Computed values

We ran DFT (r2SCAN) on cubic Bi₃O₄Cl (I23) (remark: with most of the surface rearranged) and found that its Wulff-shape surface energy Σγ_hkl A_hkl/ΣA_hkl is 0.38 J/m², its equilibrium crystal shape (ECS) flatness is 1, its elongation of the Wulff shape is 1 and its formation energy of a 5 nm nanoparticle is -1.244 eV/atom.